| formula | case | method | remark | estimated outward kinetic energy of the ejected Mo atom after a recoil of 8.651 eV [eV] | estimated outward kinetic energy of the ejected Mo atom after a recoil of 11.46 eV [eV] |
|---|---|---|---|---|---|
| pristine Mo(110) after an uptake of 10.7 H atoms nm⁻² | recoil ejection of Mo from the surface, outward normal recoil of Mo (10 Mo-Mo, 3 Mo-H surface bonds, depth 1.06 Å below the top atom), cell area 0.84 nm², 0 K | r2SCAN molecular dynamics | not checked against measurements | 0.21 | 3.21 |